With SCAN, we obtain for Al1 Mo3 Ta1 Zr3 [R3, No. 146] an electronic DOS in a window of about ±0.2 eV centered on the Fermi energy of 0.947 states/eV per atom.